According to DFT-PBE, LiSi2N3 in Cc has a net magnetic moment of 0.00 μB per atom.
According to r²SCAN+rVV10, AgCs3Te in P3m1 has a net magnetic moment of 0.00 μB per atom.
At the DFT-HSE06 level, LaB3O6 (lanthanum metaborate) in C2 shows a net magnetic moment of 0.00 μB per atom.
According to DFT-r2SCAN, RhLuO3 perovskite has a net magnetic moment of 0.00 μB per atom.